First-principles data

With r2SCAN+rVV10, we obtain for the reaction AsH3 → AsH2* + H* (with the H going to the surface's O, opening one of the surface's Si-O bonds) on methylated amorphous SiO2 (a model of SiOCH), with 2.8 Si-CH3 and 1.4 OH per nm² (1.45 nm² cell) (remark: one patch of a glass that a learned potential made; the slab may have a lower form) a dTS(H–O) of the bond formed in the reaction of 1.04 Å, a dTS(As–Si) of the bond formed in the reaction of 2.83 Å, an As–H separation at the saddle point for the bond that breaks of 2.03 Å, an O–Si separation at the saddle point for the bond that breaks of 1.88 Å and a lower limit on the imaginary-mode wavenumber at the TS of 180 cm^-1.